{"formula": "Al5ZnAg6", "sg": "C2/m", "xc": "r²SCAN", "computed band gap Eg [eV]": 0.00}
{"formula": "Y2CaS4", "sg": "Cmcm", "xc": "r²SCAN", "computed band gap Eg [eV]": 1.70}
{"formula": "Li3RhPa2Se6", "sg": "C2/m", "xc": "HSE", "computed band gap Eg [eV]": 0.24}
{"formula": "CrIn2S4", "sg": "Imma", "xc": "r²SCAN", "computed band gap Eg [eV]": 0.00}
{"formula": "LuKRb2Cl6", "sg": "Fm-3m", "xc": "HSE", "computed band gap Eg [eV]": 6.23}
{"formula": "NH4CdCl3", "sg": "Pnma", "xc": "HSE", "computed band gap Eg [eV]": 5.10}
{"formula": "RhScPo", "sg": "F-43m", "xc": "HSE", "computed band gap Eg [eV]": 0.00}
{"formula": "Sc2MgBiO6", "sg": "R3", "xc": "HSE", "computed band gap Eg [eV]": 1.27}
{"formula": "Ti2CrNaO6", "sg": "C2/c", "xc": "HSE", "computed band gap Eg [eV]": 4.19}
{"formula": "PaNiCeS4", "sg": "P-1", "xc": "HSE", "computed band gap Eg [eV]": 0.35}
{"formula": "Au6Ag2Cu", "sg": "C2/m", "xc": "r²SCAN", "computed band gap Eg [eV]": 0.00}
{"formula": "ZnCuNi2", "sg": "I4/mmm", "xc": "r²SCAN", "computed band gap Eg [eV]": 0.00}